DFT results

r2SCAN+rVV10 predicts that C14H20CuN4O12Zn (P-1) has a μ_Cu of 0.64 μB. r2SCAN+U predicts that PaFe2PbO8 (I-4m2, no. 119) has a μ_Pa of -0.04 μB. r2SCAN+rVV10 gives KNpS3 (Pm-3m) a μ_Np of 2.31 μB and a μ_S of -0.15 μB. r2SCAN predicts that Mn9Mo2Hf (Cm, no. 8) has a μ_Hf of -0.10 μB. r2SCAN gives SnAg4F10 (I4/m, no. 87) a μ_Ag of 0.34 μB. r2SCAN gives IrFe6Ge (R-3m, no. 166) a μ_Ir of 0.97 μB and a μ_Ge of -0.07 μB. r2SCAN predicts that Fe3MnZr2 (R-3m, no. 166) has a μ_Zr of -0.80 μB, a μ_Mn of 2.88 μB and a μ_Fe of 2.45 μB. r2SCAN+rVV10 gives PuBr2 (P-3m1, no. 164) a μ_Pu of 5.24 μB. r2SCAN gives ZnSr2SbO6 (P21/c, no. 14) a μ_Zn of 0.09 μB. r2SCAN+U predicts that gamma-Co2SiO4 has a μ_Co of 2.62 μB and a μ_O of 0.10 μB. In experiments on Co2SiO4 (olivine, Pnma), the ordered moment is 3.37 μB (single crystal, for Co, 2.5 K, Co2 site (x,1/4,z), total moment, single-crystal neutron diffraction). r2SCAN gives ZrVPt6 (P4/mmm) a μ_V of 1.73 μB. r2SCAN gives Ti6Co5Ga (Immm) a μ_Ga of 0.05 μB. r2SCAN gives HgBaRb2F8 (P2/m, no. 10) a μ_Hg of 0.54 μB. r2SCAN+U predicts that MoZnF6 (R-3, no. 148) has a μ_Mo of 1.13 μB. r2SCAN predicts that Fe3MnTa2 (R-3m, no. 166) has a μ_Ta of -0.41 μB, a μ_Mn of 2.21 μB and a μ_Fe of 2.28 μB. r2SCAN+U predicts that Na2CaVCl6 (R3) has a μ_V of 2.53 μB.